First-principles data

1. amorphous In-Ga-Zn-O (In:Ga:Zn = 3:1:2), Zn atom (neighbours O at 1.84, 1.93 and 1.96 Å; nearest metal In at 2.84 Å; 2.28 Å from the defect) at an O vacancy (charge +2; the missing O was bonded to 1 In, 1 Ga and 2 Zn; nearest metals Zn at 2.3 Å, In at 2.7 Å, Zn at 2.7 Å, Ga at 2.9 Å and Ga at 3.3 Å): r²SCAN (remark: such values missed their lab check; a learned potential made the glass) ⁶⁷Zn NQCC (C_Q) 38.6 MHz, EFG asymmetry parameter η 0.48
2. glassy InGaZnO4, Zn atom (bonded to 4 O; 3.58 Å from the defect) at an O vacancy holding one H (charge -1; as H on metal; the missing O was bonded to 2 Ga and 1 Zn; nearest metals Ga at 1.6 Å, Zn at 1.6 Å, Ga at 1.9 Å, Zn at 3.6 Å and Ga at 3.8 Å): HSE06 on r2SCAN geometries (remark: such values missed their lab check; a learned potential made the glass; metals trap two of the electrons, and in HSE06 such forms are almost never as stable as charge +1; includes a lasting rearrangement of the glass) ⁶⁷Zn NQCC (C_Q) 27.9 MHz
3. amorphous In-Ga-Zn oxide (In:Ga:Zn = 1:1:2), Zn atom (bonded to 4 O; 3.55 Å from the defect) at an O vacancy holding one H (charge -1; as H on metal; the missing O was bonded to 2 In and 2 Zn; nearest metals In at 1.7 Å, Zn at 1.9 Å, Zn at 2.0 Å, Zn at 2.6 Å and Zn at 3.3 Å): HSE06 on r2SCAN geometries (remark: such values missed their lab check; a learned potential made the glass; it may ionize in a larger cell; metals trap two of the electrons, and in HSE06 such forms are almost never as stable as charge +1; includes a lasting rearrangement of the glass) ⁶⁷Zn NQCC (C_Q) 12.8 MHz
4. amorphous In-Ga-Zn oxide (In:Ga:Zn = 2:1:2), Zn atom (bonded to 6 O; 2.97 Å from the defect) at interstitial H (charge +1; as a hydroxyl; nearest metals Ga at 2.3 Å, Ga at 2.3 Å, Zn at 2.7 Å, In at 2.8 Å and Zn at 3.0 Å): r²SCAN (remark: such values missed their lab check; a learned potential made the glass) ⁶⁷Zn NQCC (C_Q) 7.5 MHz, EFG asymmetry parameter η 0.08
5. amorphous In-Ga-Zn oxide (In:Ga:Zn = 3:2:1), Zn atom (bonded to 4 O at 1.94 to 2.20 Å), defect-free, quenched sample 2: LAK on r2SCAN geometries (remark: such values missed their lab check; a learned potential made the glass) ⁶⁷Zn NQCC (C_Q) 25.0 MHz
6. amorphous In-Ga-Zn-O (In:Ga:Zn = 2:1:1), Zn atom (bonded to 5 O at 1.97 to 2.19 Å), quenched, defect-free, sample ID 7: LAK on r2SCAN geometries (remark: such values missed their lab check; a learned potential made the glass) ⁶⁷Zn NQCC (C_Q) 21.9 MHz
7. amorphous In-Ga-Zn-O (In:Ga:Zn = 1:3:6), Zn atom (bonded to 4 O; 3.49 Å from the defect) at interstitial H (charge -1; as H on metal; nearest metals Ga at 1.6 Å, Zn at 1.9 Å, Ga at 2.5 Å, Zn at 3.2 Å and Zn at 3.5 Å): r²SCAN (remark: such values missed their lab check; a learned potential made the glass; usually not the lowest form at this charge) ⁶⁷Zn NQCC (C_Q) 24.0 MHz, EFG asymmetry parameter η 0.30
8. amorphous In-Zn-O with In:Zn = 1:1, Zn atom (with a share of the trapped electrons; neighbours O at 1.95 and 1.96 Å; nearest metal Zn at 2.59 Å; 1.35 Å from the defect) at an O vacancy (charge 0; the missing O was bonded to 1 In and 3 Zn; nearest metals Zn at 1.4 Å, Zn at 1.8 Å, Zn at 1.9 Å, In at 2.3 Å and Zn at 3.0 Å): HSE06 on r2SCAN geometries (remark: such values missed their lab check; a learned potential made the glass) ⁶⁷Zn NQCC (C_Q) 42.2 MHz, EFG asymmetry parameter η 0.19
9. amorphous In-Ga-Zn-O (In:Ga:Zn = 1:3:2), Zn atom (bonded to 5 O at 2.00 to 2.31 Å), quenched, defect-free, sample ID 1: LAK on r2SCAN geometries (remark: such values missed their lab check; a learned potential made the glass; the sign means little, as η is near 1) ⁶⁷Zn NQCC (C_Q) -19.5 MHz
10. amorphous In-Ga-Zn-O (In:Ga:Zn = 1:2:1), Zn atom (bonded to 3 O and 1 H; to 4 O without the defect; 1.71 Å from the defect) at an O vacancy holding two H (charge +2; as one H on metal and a hydroxyl; the missing O was bonded to 1 Ga and 3 Zn; nearest metals Zn at 1.8 Å, Zn at 1.9 Å, Zn at 2.1 Å, Ga at 2.4 Å and In at 3.4 Å): HSE06 on r2SCAN geometries (remark: such values missed their lab check; a learned potential made the glass) ⁶⁷Zn NQCC (C_Q) 27.2 MHz
11. amorphous Ga-Zn oxide (Ga:Zn = 1:2), Zn atom (bonded to 4 O at 1.93 to 2.01 Å), defect-free, quenched sample 1: r²SCAN (remark: such values missed their lab check; a learned potential made the glass) ⁶⁷Zn NQCC (C_Q) 24.8 MHz, EFG asymmetry parameter η 0.28
12. amorphous In-Ga-Zn oxide (In:Ga:Zn = 1:1:4), Zn atom (bonded to 4 O at 1.91 to 2.03 Å), defect-free, quenched sample 3: LAK on r2SCAN geometries (remark: such values missed their lab check; a learned potential made the glass) ⁶⁷Zn NQCC (C_Q) -21.5 MHz
13. amorphous In-Zn-O with In:Zn = 2:1, Zn atom (bonded to 4 O; 2.60 Å from the defect) at interstitial H (charge -1; as a hydroxyl; nearest metals Zn at 2.6 Å, In at 2.7 Å, In at 2.8 Å, Zn at 2.9 Å and In at 3.1 Å): HSE06 on r2SCAN geometries (remark: such values missed their lab check; a learned potential made the glass; it may ionize in a larger cell; metals trap two of the electrons, and in HSE06 such forms are almost never as stable as charge +1) ⁶⁷Zn NQCC (C_Q) 31.5 MHz
14. amorphous In-Zn-O with In:Zn = 1:3, Zn atom (bonded to 4 O at 1.98 to 2.13 Å), quenched, defect-free, sample ID 4: HSE06 on r2SCAN geometries (remark: such values missed their lab check; a learned potential made the glass) ⁶⁷Zn NQCC (C_Q) -18.9 MHz
15. amorphous In-Ga-Zn-O (In:Ga:Zn = 2:2:1), Zn atom (bonded to 5 O; 3.95 Å from the defect) at interstitial H (charge -1; as H on metal; nearest metals Ga at 1.6 Å, In at 2.5 Å, Zn at 3.3 Å, Zn at 3.3 Å and In at 3.3 Å): LAK on r2SCAN geometries (remark: such values missed their lab check; a learned potential made the glass; usually not the lowest form at this charge) ⁶⁷Zn NQCC (C_Q) 8.2 MHz
16. amorphous In-Ga-Zn oxide (In:Ga:Zn = 5:1:6), Zn atom (bonded to 3 O at 1.88 to 1.93 Å), defect-free, quenched sample 1: LAK on r2SCAN geometries (remark: such values missed their lab check; a learned potential made the glass) ⁶⁷Zn NQCC (C_Q) 52.2 MHz